Simulation summary

At the HSE06 level, the point defect Zr(Ge) in ordered Ge0.25Si0.75 (space group #115) (alloy with ordered site occupancies) shows a distance from the Zr atom to its nearest neighbour, Si (charge 0) of 2.53 Å and a displacement of the Zr atom from the lattice site (charge 0) of 0.92 Å.